## bare monoclinic-phase HfO2 (-111) substrate, surface Hf atom (bonded to 5 O, and to F of the adsorbate; 1.0 Å below the adsorbate-free surface's top heavy atom) beside the adsorbed product of the step WF5* → WF4* + F* (earlier: WF6 dissociates at its bond to F), coverage 0.76 × 10¹⁴ cm⁻²
HSE06 ΔSCF on r2SCAN+rVV10 geometries results
remark: its lab check passed, but had no case like this; the product may have lower forms; less sure for a transition metal in a compound
core-level Hf 4f7/2 binding-energy shift (relative to the substrate's own line): 0.50 eV